First-principles data

At the PBEsol+DMFT level, Mg4Mn4Si3Ge (space group I4mm) (remark: not the ground state) shows a largest long-lived d-shell local moment in the paramagnetic state of 2.205 Bohr magnetons and an instantaneous d-shell moment (maximum over sites) of 2.762 Bohr magnetons.
At the PBEsol+DMFT level, TiNbAl (space group P6_3/mmc) shows a largest long-lived d-shell local moment in the paramagnetic state of 0.083 Bohr magnetons, an instantaneous d-shell moment (maximum over sites) of 1.731 Bohr magnetons and a QP mass enhancement of 1.138.
At the PBEsol+DMFT level, Nb4VCrC2N4 (space group Cm) (+1.5% biaxial strain in the (100) plane) shows a largest long-lived d-shell local moment in the paramagnetic state of 0.253 Bohr magnetons, an instantaneous d-shell moment (maximum over sites) of 1.891 Bohr magnetons and a QP mass enhancement of 1.190.
According to PBEsol+DMFT, TaRuAl (space group I4mm) (on the lattice of MoRuAl) has a largest long-lived d-shell local moment in the paramagnetic state of 0.033 Bohr magnetons, an instantaneous d-shell moment (maximum over sites) of 1.434 Bohr magnetons and a QP mass enhancement of 1.040.
At the PBEsol+DMFT level, HfZrVN3 (space group P-6m2) shows a largest long-lived d-shell local moment in the paramagnetic state of 0.399 Bohr magnetons, an instantaneous d-shell moment (maximum over sites) of 1.762 Bohr magnetons and a QP mass enhancement of 1.215.
According to PBEsol+DMFT, La2InNiB2N2 (space group P-4m2) has a largest long-lived d-shell local moment in the paramagnetic state of 0.071 Bohr magnetons, an instantaneous d-shell moment (maximum over sites) of 1.007 Bohr magnetons and a QP mass enhancement of 1.124.
At the PBEsol+DMFT level, NaMoCl6 (space group R-3) shows a largest long-lived d-shell local moment in the paramagnetic state of 0.891 Bohr magnetons, an instantaneous d-shell moment (maximum over sites) of 1.810 Bohr magnetons and a QP mass enhancement of 1.784.
At the PBEsol+DMFT level, trichromium silicide (space group Fm-3m) (-0.8% uniaxial strain along [001]) shows a largest long-lived d-shell local moment in the paramagnetic state of 0.621 Bohr magnetons, an instantaneous d-shell moment (maximum over sites) of 2.103 Bohr magnetons and a QP mass enhancement of 1.625.
At the PBEsol+DMFT level, Nb4Pt (space group R-3m) shows a largest long-lived d-shell local moment in the paramagnetic state of 0.141 Bohr magnetons, an instantaneous d-shell moment (maximum over sites) of 1.744 Bohr magnetons and a QP mass enhancement of 1.106.
At the PBEsol+DMFT level, LaRhAsF (space group P4/nmm) shows a largest long-lived d-shell local moment in the paramagnetic state of 0.112 Bohr magnetons, an instantaneous d-shell moment (maximum over sites) of 1.216 Bohr magnetons and a QP mass enhancement of 1.113.
According to PBEsol+DMFT, Sr2PdPtO6 (space group P312) has a largest long-lived d-shell local moment in the paramagnetic state of 0.017 Bohr magnetons and an instantaneous d-shell moment (maximum over sites) of 1.109 Bohr magnetons.
At the PBEsol+DMFT level, tetragonal perovskite SRO (space group I4/mcm) (+1% uniaxial strain along [001]) shows a largest long-lived d-shell local moment in the paramagnetic state of 1.219 Bohr magnetons, an instantaneous d-shell moment (maximum over sites) of 1.853 Bohr magnetons and a QP mass enhancement of 2.652.
According to PBEsol+DMFT, Zr4RuCu (space group Cmmm) has a largest long-lived d-shell local moment in the paramagnetic state of 0.100 Bohr magnetons, an instantaneous d-shell moment (maximum over sites) of 1.475 Bohr magnetons and a QP mass enhancement of 1.027.
According to PBEsol+DMFT, AgIn2NiSb2 (space group F222) has a largest long-lived d-shell local moment in the paramagnetic state of 0.051 Bohr magnetons, an instantaneous d-shell moment (maximum over sites) of 0.968 Bohr magnetons and a QP mass enhancement of 1.130.
At the PBEsol+DMFT level, Hf3TiCN3 (space group Pm-3m) shows a largest long-lived d-shell local moment in the paramagnetic state of 0.212 Bohr magnetons, an instantaneous d-shell moment (maximum over sites) of 1.473 Bohr magnetons and a QP mass enhancement of 1.183.
At the PBEsol+DMFT level, Ni2AgSb (space group Fm-3m) (on the lattice of Ni2CuSb) shows a largest long-lived d-shell local moment in the paramagnetic state of 0.043 Bohr magnetons, an instantaneous d-shell moment (maximum over sites) of 0.900 Bohr magnetons and a QP mass enhancement of 1.216.
At the PBEsol+DMFT level, L12 Mn3Ge (space group Pm-3m) (+2% biaxial strain in the (001) plane) shows a largest long-lived d-shell local moment in the paramagnetic state of 3.029 Bohr magnetons and an instantaneous d-shell moment (maximum over sites) of 3.329 Bohr magnetons.
According to PBEsol+DMFT, ScPtPdIn (space group F-43m) has a largest long-lived d-shell local moment in the paramagnetic state of 0.019 Bohr magnetons, an instantaneous d-shell moment (maximum over sites) of 0.697 Bohr magnetons and a QP mass enhancement of 1.006.
At the PBEsol+DMFT level, WPd3 (space group P6_3/mmc) shows a largest long-lived d-shell local moment in the paramagnetic state of 0.000 Bohr magnetons, an instantaneous d-shell moment (maximum over sites) of 0.795 Bohr magnetons and a QP mass enhancement of 1.019.
According to PBEsol+DMFT, Ti2TaAl (space group Fm-3m) has a largest long-lived d-shell local moment in the paramagnetic state of 0.130 Bohr magnetons, an instantaneous d-shell moment (maximum over sites) of 1.626 Bohr magnetons and a QP mass enhancement of 1.113.
At the PBEsol+DMFT level, zircon-type lutetium orthovanadate shows a largest long-lived d-shell local moment in the paramagnetic state of 0.033 Bohr magnetons and an instantaneous d-shell moment (maximum over sites) of 1.476 Bohr magnetons.
At the PBEsol+DMFT level, WMo2O8 (space group P-3m1) (+3% biaxial strain in the (0001) plane, other dimensions held) shows a largest long-lived d-shell local moment in the paramagnetic state of 0.115 Bohr magnetons, an instantaneous d-shell moment (maximum over sites) of 1.592 Bohr magnetons and a QP mass enhancement of 1.073.
According to PBEsol+DMFT, VSiC2 (space group Pmn2_1) has a largest long-lived d-shell local moment in the paramagnetic state of 0.269 Bohr magnetons, an instantaneous d-shell moment (maximum over sites) of 1.700 Bohr magnetons and a QP mass enhancement of 1.236.
At the PBEsol+DMFT level, Zn4NiAu (space group P4/mmm) shows a largest long-lived d-shell local moment in the paramagnetic state of 0.036 Bohr magnetons, an instantaneous d-shell moment (maximum over sites) of 0.864 Bohr magnetons and a QP mass enhancement of 1.093.
At the PBEsol+DMFT level, Hf2Mn3Ir (space group R-3m) (-1% biaxial strain in the (11-20) plane) (remark: not the ground state) shows a largest long-lived d-shell local moment in the paramagnetic state of 2.028 Bohr magnetons and an instantaneous d-shell moment (maximum over sites) of 2.757 Bohr magnetons.
According to PBEsol+DMFT, CoAgNi4Ga2 (space group I4/mmm) has a largest long-lived d-shell local moment in the paramagnetic state of 1.500 Bohr magnetons, an instantaneous d-shell moment (maximum over sites) of 1.799 Bohr magnetons and a QP mass enhancement of 3.444.
According to PBEsol+DMFT, VWCN (space group R-3m) has a largest long-lived d-shell local moment in the paramagnetic state of 0.212 Bohr magnetons, an instantaneous d-shell moment (maximum over sites) of 1.744 Bohr magnetons and a QP mass enhancement of 1.220.
According to PBEsol+DMFT, PtPdCo2Ni2 (space group Imm2) has a largest long-lived d-shell local moment in the paramagnetic state of 1.383 Bohr magnetons, an instantaneous d-shell moment (maximum over sites) of 1.792 Bohr magnetons and a QP mass enhancement of 3.084.
According to PBEsol+DMFT, TaZrCrRu (space group P4mm) (on the lattice of TaNbCrRu) has a largest long-lived d-shell local moment in the paramagnetic state of 0.439 Bohr magnetons, an instantaneous d-shell moment (maximum over sites) of 1.927 Bohr magnetons and a QP mass enhancement of 1.304.
At the PBEsol+DMFT level, CdCuOS (space group P4/nmm) (+1.5% biaxial strain in the (100) plane) shows a largest long-lived d-shell local moment in the paramagnetic state of 0.717 Bohr magnetons and an instantaneous d-shell moment (maximum over sites) of 0.881 Bohr magnetons.
According to PBEsol+DMFT, YRh2GaBC (space group Fmm2) has a largest long-lived d-shell local moment in the paramagnetic state of 0.055 Bohr magnetons, an instantaneous d-shell moment (maximum over sites) of 1.208 Bohr magnetons and a QP mass enhancement of 1.095.
According to PBEsol+DMFT, Bi2CrInO6 (space group R3) has a largest long-lived d-shell local moment in the paramagnetic state of 2.925 Bohr magnetons and an instantaneous d-shell moment (maximum over sites) of 3.058 Bohr magnetons.